Q: What does HSE06 give for a neutral vacancy on the tellurium sublattice (V_Te) (next to 1 Hg and 3 Mg) in monoclinic Mg2HgZnTe4 (Pm) (32-site supercell)?
A: The computed largest spacing between adjacent energy levels near the Fermi level is 1.804 eV and the computed energy separation between the highest filled and lowest empty states is 1.804 eV.

Task: estimate the DD-RSH-CAM result for neutral oxygen at an interstitial site (O_i) in zinc-blende indium monophosphide (F-43m) (32-site supercell).
Answer: computed largest spacing between adjacent energy levels near the Fermi level 1.328 eV and computed energy separation between the highest filled and lowest empty states 1.328 eV
As measured, undoped InP (F-43m) has a band gap of 1.34 eV (298 K).